Crystal	Space group	Case	Functional	Mean outward shift of the defect site's first shell of neighbours [Å]	Largest shift of a host atom [Å]
monoclinic La4CSe3	P2/c, #13	neutral selenium vacancy (VSe) (site 3 of 3), 32 atoms per supercell	DFT-r2SCAN	-0.011	0.065